Calculated properties

r²SCAN+U predicts that orthorhombic CaCrRhO₄ [Imma] has a calculated density of 5.11 g/cm³ and an energy above the convex hull of competing phases of 61 meV/atom.
r²SCAN predicts that tetragonal LaOs₂Al₂B [P4/mmm] has a calculated density of 9.58 g/cm³, an energy above the convex hull of competing phases of -32 meV/atom, a cohesive energy per atom of 6.18 eV/atom and a N(E_F) of 0.31 per eV per atom.